compound; space group; system; theory; remark; result
Cu12Al3Ag; C2/m, No. 12; -; DFT-r2SCAN; doubtful: the k-mesh, or the interpolation on it, may be too coarse; "density of states within about 0.4 eV of the Fermi energy 0.291 states/eV per atom; alloy formation enthalpy from the Immm parent compounds Cu3Al and Cu3Ag 6.398 meV atom⁻¹"
Mg4Au3As; R-3m; Ag substituting for Au (14-fold site), 1 in 12; SOGGA; -; density of states within about 0.4 eV of the Fermi energy 0.281 states/eV per atom
Nb14RuPt; Cmmm, No. 65; -; DFT-PBEsol; -; density of states within about 0.4 eV of the Fermi energy 0.930 states/eV per atom
Ag9Ga2Sn; P4/mmm; -; WC; doubtful; density of states within about 0.4 eV of the Fermi energy 0.348 states/eV per atom
Nb3Rh7; P-1, No. 2; neutral N interstitial, cell size N_atoms = 30; r2SCAN+D3(BJ)-ATM; -; density of states within about 0.4 eV of the Fermi energy 0.629 states/eV per atom
Cu6Zn6In; C2/m, No. 12; neutral Zn-site vacancy (site 1 of 3), cell size N_atoms = 26; DFT-PBEsol; -; density of states within about 0.4 eV of the Fermi energy 0.272 states/eV per atom
Ti3Cu; Pm-3n, No. 223; neutral C interstitial, cell size N_atoms = 32; r2SCAN+rVV10; -; density of states within about 0.4 eV of the Fermi energy 1.027 states/eV per atom
ordered Sn0.5Ge0.25Si0.25; Pm, No. 6; Sb incorporated on the Sn sublattice (site 4 of 6), 1 of 12 replaced; DFT-PBEsol; -; density of states within about 0.4 eV of the Fermi energy 0.189 states/eV per atom